DFT results

r2SCAN gives Nb2FeRh9 [P4/mmm] a site moments (Fe) of 3.44 μB. r²SCAN+rVV10 gives KP (potassium monophosphide) [P2₁2₁2₁] a distance to the next valence band of 0.00 eV. r2SCAN gives Ag₃AuZn₆ [P2₁/m] a calculated band gap with spin-orbit coupling of 0.00 eV. r2SCAN predicts that YMo₂Si₂C [P4/mmm] has a mean interband ε2 from 800 to 2500 nm of 30. r²SCAN+U gives Cd₅V₃O(PO₄)₆ [C2/c] an energy above hull of 0.0 meV/atom and a density of 4.59 g/cm³. HSE06 predicts that C₁₀H₂₀MgO₁₂ [P-1] has a calculated least direct gap of 4.25 eV and a calculated band gap with spin-orbit coupling of 4.25 eV. r²SCAN+rVV10 predicts that Cs4Bi2S5 [Cm] has an electrons per atom (filled shells, Cs 5p) of 6.0, a band centre from the valence band top (filled shells, Cs 5p) of -7.74 eV, an electrons per atom (filled shells, Bi 6s) of 1.8, a band centre from the valence band top (filled shells, Bi 6s) of -10.16 eV, an electrons per atom (filled shells, Bi 6p) of 2.5 and an electrons per atom (filled shells, S 3p) of 4.9. HSE06 gives ScP₅ [P2₁/m] a calculated least direct gap of 1.19 eV and a calculated band gap with spin-orbit coupling of 0.78 eV. r²SCAN+U predicts that trirutile-type lithium hexafluoromolybdate(IV) has an electron mass (in the ab plane) of 11 m_e. r2SCAN gives TiNbMnRu [P4mm] a mean Bader charge (Ti) of 1.34 e, a mean Bader charge (Nb) of 0.91 e, a mean Bader charge (Mn) of -0.87 e and a mean Bader charge (Ru) of -1.39 e. r2SCAN predicts that Sc₃ZrRu₂ [P4/mmm] has a permittivity at 633 nm (ε1) of -0.60 and a permittivity at 633 nm (ε2) of 19. r2SCAN predicts that CaLa₂Cu₂Al₇ [R-3m] has a mean Bader charge (Ca) of 1.37 e, a mean Bader charge (La) of 1.07 e, a mean Bader charge (Cu) of -1.77 e and a mean Bader charge (Al) of 0.00 e. HSE06 gives SrCrF₆ [R-3] a sizes of the largest moments within atomic spheres (Cr) of 1.64 μB. r2SCAN gives Sc₃Ir₂PdSn₃ [P-62m] a field gradient Vzz (Sc) of 3.07 ×10²¹ V/m², a field gradient's asymmetry (Sc) of 0.62, a quadrupole coupling size (Sc) of 16.4 MHz, a highest NQR line (Sc) of 3.36 MHz, a field gradient Vzz (Pd) of 8.11 ×10²¹ V/m² and a field gradient's asymmetry (Pd) of 0.00. r2SCAN gives Pd2InGe [P21/m] a field gradient Vzz (Pd) of -7.35 ×10²¹ V/m², a field gradient's asymmetry (Pd) of 0.20, a quadrupole coupling size (Pd) of 117 MHz, a highest NQR line (Pd) of 34.9 MHz, a field gradient Vzz (In) of 8.27 ×10²¹ V/m² and a field gradient's asymmetry (In) of 0.41. r²SCAN+rVV10 gives Cs₂PSe₅ [P-1] an energy above hull of 1 meV/atom, a cohesive energy of 3.11 eV/atom and a density of 4.15 g/cm³.